{"compound": "triclinic C₄H₆N₄O₃S₂", "space_group": "P1̄", "system": "under 1 GPa pressure", "method": "HSE06+BSE", "EB of the lowest-lying direct exciton [eV]": 1.794, "lowest optically allowed excitonic transition energy [eV]": 3.516, "index of refraction n at a wavelength of 589 nm accounting for electron-hole attraction": 1.906}
{"compound": "triclinic Y₃CuSe₆", "space_group": "P1̄", "system": "[001] axis strained by +3%, remaining dimensions unchanged", "method": "HISS", "remark": "doubtful", "computed band gap Eg [eV]": 0.37}
{"compound": "Cs2NaInBr6", "space_group": "Fm-3m", "method": "DD-RSH-CAM", "computed band gap Eg [eV]": 4.52}
{"compound": "cubic W₃Pb", "space_group": "Pm3̄n", "system": "(111)-plane biaxial strain: +1%", "method": "PET-OMat-S (machine-learned potential)", "atomic volume [Å³/atom]": 17.8}
{"compound": "monoclinic C₁₀H₆O₆", "space_group": "C2/c", "system": "under 6 GPa pressure", "method": "PET-OMAD-S+D3(BJ) (machine-learned potential)", "lowest zone-centre optic mode frequency (negative when imaginary) [cm^-1]": 86.99}
{"compound": "Pb4SSeTe2", "space_group": "P2/m", "method": "r²SCAN", "atomic volume [Å³/atom]": 31.3}
{"compound": "orthorhombic Y₃Pd₃Zn₂Cd", "space_group": "Amm2", "method": "r²SCAN", "ΔHf [eV/atom]": -0.76}
{"compound": "hexagonal Mn₅Si₃", "space_group": "P6₃/mcm", "system": "+1% (0001) biaxial strain, out-of-plane dimension fixed", "method": "revTPSS", "remark": "doubtful: the average over energy may be far from the value at the Fermi level itself, and can even change the other way", "DOS within ~0.4 eV of EF [states/eV per atom]": 1.084}
{"compound": "orthorhombic LaPdAl", "space_group": "Pnma", "system": "keeping the GdPdAl lattice", "method": "HSE06", "computed band gap Eg [eV]": 0.00}
{"compound": "cubic Sr₃CaSe₄", "space_group": "Pm3̄m", "system": "shear strain of +3.38% between the [110] and [001] directions", "method": "r²SCAN", "elastic strain energy [meV atom⁻¹]": 2.539, "shear stress [GPa]": 0.811}
{"compound": "tetragonal NdPd₂Sn₂", "space_group": "I4/mmm", "system": "uniaxial strain ∥ [100]: -3%", "method": "HLE17", "largest atomic spin magnetic moment [μ_B]": 3.486}
{"compound": "Fe13CoIr2", "space_group": "P4/mmm", "method": "PBEsol", "elastic stiffness coefficient c13 [GPa]": 162.1, "elastic stiffness coefficient c33 [GPa]": 273.3, "elastic stiffness coefficient c44 [GPa]": 127.9, "largest atomic spin magnetic moment [μ_B]": 2.543, "ν_VRH": 0.295, "polycrystalline longitudinal sound velocity [km s⁻¹]": 5.640}
{"compound": "orthorhombic GeO", "space_group": "Cmce", "method": "HSE06", "computed band gap Eg [eV]": 2.86}
{"compound": "montroydite (HgO)", "system": "[100] axis strained by +1.5%, remaining dimensions unchanged", "method": "r2SCAN+D3(BJ)", "remark": "without LO-TO splitting", "maximum zone-center phonon frequency (no LO-TO splitting) [cm^-1]": 584}
{"compound": "rhombohedral Sn₅STe₄", "space_group": "R3m", "method": "r²SCAN", "ΔHf [eV/atom]": -0.28}
{"compound": "ilmenite-type ZnTiO3", "space_group": "R-3", "system": "+2% biaxial strain in the (0001) plane", "method": "PBEsol", "elastic strain energy [meV atom⁻¹]": 9.762, "⟨σ∥⟩ (tension positive) [GPa]": 7.785}
{"compound": "LaAu2Li2", "space_group": "I4/mmm", "system": "+0.8% biaxial strain in the (001) plane", "method": "r2SCAN+D3(BJ)", "DOS within ~0.2 eV of EF [states/eV per atom]": 0.455}
{"compound": "trigonal Ta₃Ru₂CN₄", "space_group": "P3m1", "method": "HSE06", "ΔHf [eV/atom]": -0.28}
{"compound": "monoclinic Mn₂Fe₃Co₂Pt", "space_group": "C2/m", "system": "uniaxial strain ∥ [001]: +2.4%", "method": "PBEsol", "magnetic moment [Bohr magnetons per atom]": 2.21}
{"compound": "cubic Ni₂GeS₄", "space_group": "Fd3̄m", "system": "+3% (001) biaxial strain, out-of-plane dimension fixed", "method": "optB88-vdW", "DOS within ~0.4 eV of EF [states/eV per atom]": 0.738}
{"compound": "hexagonal Ba₃As₂N", "space_group": "P6̄2m", "method": "HSE06", "remark": "doubtful: it includes the strain energy of another functional's geometry", "ΔHf [eV/atom]": -0.84}
{"compound": "Sr4TiGeO8", "space_group": "Cmmm", "system": "on the lattice of Sr4SiGeO8", "method": "HSE06+BSE", "EB of the lowest-lying direct exciton [eV]": 0.832, "lowest optically allowed excitonic transition energy [eV]": 4.027, "index of refraction n at a wavelength of 589 nm accounting for electron-hole attraction": 2.127}
{"compound": "orthorhombic TaW₃Mo₄Ru₄Pt₄", "space_group": "Immm", "system": "(001)-plane biaxial strain: -3%", "method": "PET-OMat-S (machine-learned potential)", "elastic strain energy [meV atom⁻¹]": 42.65, "⟨σ∥⟩ (tension positive) [GPa]": -15.67}
{"compound": "triclinic C₁₂H₁₁Cl₃CoN₆", "space_group": "P1̄", "system": "under 2 GPa pressure", "method": "rVV10", "magnetic moment [Bohr magnetons per atom]": 0.09}